First-principles data

Within HSE06 on r2SCAN geometries, an O atom (bonded to 2 In and 2 Zn; 3.81 Å from the defect) at interstitial H (charge +1; as a hydroxyl; nearest metals Zn at 2.2 Å, In at 2.5 Å, In at 2.6 Å, Ga at 2.6 Å and In at 2.7 Å) in a-InGaZnO₄ (remark: such values missed their lab check; a learned potential made the glass) is found to have a quadrupole coupling C_Q of ¹⁷O of -3.32 MHz.